First-principles data

ZrLiS2 [R3m]; DFT (PBE); lattice constant a: 3.583 Å; lattice constant c: 19.71 Å; density: 3.689 g/cm³; mean distance to the nearest neighbour: 2.616 Å
TaN [I4_1md], biaxial ε∥ = -0.5%, (110) plane; DFT (r2SCAN); lattice constant a: 2.898 Å; lattice constant c: 10.19 Å; density: 15.14 g/cm³; mean distance to the nearest neighbour: 2.204 Å; shortest distance from Ta to its first shell of neighbours: 2.204 Å; longest distance from Ta to its first shell of neighbours: 2.246 Å; vs experimental value: unstrained TaN (phase not stated): density = 13.7 g/cm³
VNbHf2O8 [Cmm2], under uniaxial strain of -2% in the [100] direction; DFT (PBEsol); lattice constant a: 6.543 Å; lattice constant b: 6.709 Å; lattice constant c: 6.259 Å; density: 7.601 g/cm³; mean distance to the nearest neighbour: 1.987 Å; shortest distance from O to its first shell of neighbours: 1.937 Å
RuZnAs2 [R3m]; DFT (PBEsol); lattice constant a: 3.901 Å; lattice constant c: 19.16 Å; density: 6.241 g/cm³; mean distance to the nearest neighbour: 2.361 Å
IrRu5 [R32], under uniaxial strain of -2% in the [11-20] direction; DFT (r2SCAN); lattice constant a: 4.698 Å; lattice constant c: 12.91 Å; density: 14.28 g/cm³; mean distance to the nearest neighbour: 2.647 Å; shortest distance from Ru to its first shell of neighbours: 2.645 Å; longest distance from Ru to its first shell of neighbours: 2.733 Å
PdCo [Pm]; DFT (PBEsol); lattice constant a: 4.552 Å; lattice constant b: 2.636 Å; lattice constant c: 8.619 Å; density: 10.79 g/cm³; mean distance to the nearest neighbour: 2.531 Å; β of the conventional cell: 100.2 °
SnHfSr2O6 [P4/m], biaxial ε∥ = +2%, (001) plane; DFT (PBEsol); lattice constant a: 5.809 Å; lattice constant c: 4.095 Å; density: 6.831 g/cm³; mean distance to the nearest neighbour: 2.182 Å; shortest distance from Sr to its first shell of neighbours: 2.654 Å; longest distance from Sr to its first shell of neighbours: 2.904 Å
Ti2ZrHfSi4 [Pm], biaxial ε∥ = +0.5%, (001) plane; DFT (PBE); lattice constant a: 5.189 Å; lattice constant b: 3.737 Å; lattice constant c: 6.754 Å; density: 6.059 g/cm³; mean distance to the nearest neighbour: 2.553 Å; shortest distance from Hf to its first shell of neighbours: 2.680 Å
Mn2ZnSe4 [Fd-3m]; DFT (PBEsol); lattice constant a: 10.46 Å; density: 5.707 g/cm³; mean distance to the nearest neighbour: 2.455 Å; shortest distance from Mn to its first shell of neighbours: 2.523 Å; longest distance from Mn to its first shell of neighbours: 2.523 Å; vs experimental value: a = 10.9 Å (spinel)
Mg2AsI [P3m1]; DFT (PBEsol); lattice constant a: 4.117 Å; lattice constant c: 7.182 Å; density: 3.944 g/cm³; mean distance to the nearest neighbour: 2.694 Å; shortest distance from I to its first shell of neighbours: 2.834 Å; longest distance from I to its first shell of neighbours: 3.073 Å
FeCu2GeS4 [I-42m]; DFT (PBEsol); lattice constant a: 5.239 Å; lattice constant c: 10.36 Å; density: 4.481 g/cm³; mean distance to the nearest neighbour: 2.255 Å; vs experimental value: a = 5.335 Å (tetragonal), density = 4.25 g/cm³ (tetragonal, experimental density)
MoP [P-6m2]; DFT (PBEsol); lattice constant a: 3.210 Å; lattice constant c: 3.175 Å; density: 7.441 g/cm³; mean distance to the nearest neighbour: 2.440 Å; shortest distance from P to its first shell of neighbours: 2.440 Å; longest distance from P to its first shell of neighbours: 2.440 Å; vs experimental value: a = 3.23, c = 3.2 Å (WC type), density = 7.34 g/cm³